First-principles data

| Compound | Symmetry | Functional | Remark | E_mix (ref. PbTiO₃ and PbHfO₃, both P4mm) [meV atom⁻¹] |
|---|---|---|---|---|
| Pb₂HfTiO₆ | No. 107 | PET-OMat-S (machine-learned potential) | doubtful: the cell and its end members may not have kept one structure | 16.39 |